Calculated properties

Compound & System & Theory & IAO net charge q(W) of the central atom [e] & IAO atomic charge on the departing O atom [e] \\
\hline
the third transition state in the aqueous cleavage of the W-O bond of WO2(OH)-OWO2OH (a cluster model of WO3) by HBr & 3 further explicit waters, etchant at 1 mol/L, its parts already together, a path on which the metal first binds the new group; at this point: W-O breaks & ωB97M-V/SMD//B3LYP-D4 & 1.95 & -0.81 \\